- CaNbPd₆ (P4/mmm, tetragonal): DFT-r2SCAN compression modulus 147 GPa